Calculated properties

1. bare W(110) vs. amorphous Si3N4 (4.3 nm⁻² NH2, 4.3 nm⁻² NH), initial uptake of tetrakis(dimethylamido)hafnium after the inhibitor butyl(dimethylamino)dimethylsilane (100 Pa; a full layer wherever it stays), precursor at 10 Pa: transition-state theory on optB88-vdW//r2SCAN+rVV10 (no better than guessing on published processes) (remark: r2SCAN+rVV10 missed its lab check on sticking probabilities; first steps on ideal surfaces, not a film's selectivity; one patch of a glass that a learned potential made; the slab has a lower form; this approach missed its lab check on selectivity; uptake on W(110) may be too high) log10 of the W(110)/Si3N4 uptake rate ratio at 150 °C -14.2, log10 of the W(110)/Si3N4 uptake rate ratio at 250 °C -11.9, log10 of the W(110)/Si3N4 uptake rate ratio at 350 °C -10.0